r²SCAN run on a-InGaZnO₄, O atom (bonded to 3 In; 3.58 Å from the defect) at interstitial H (charge +1; as a hydroxyl; nearest metals Ga at 2.5 Å, In at 2.6 Å, In at 2.8 Å, Zn at 2.8 Å and Ga at 2.8 Å) (remark: not checked against measurements; a learned potential made the glass; without the cell's charged background, about 0.2 eV higher per unit of positive charge; with the core hole its sign may differ) finished: ΔEB(O 1s, initial state) with respect to the pristine-film O average = 0.01 eV, initial-state O 1s core-level shift (CLS) from the same atom's binding energy in the pristine structure = 0.11 eV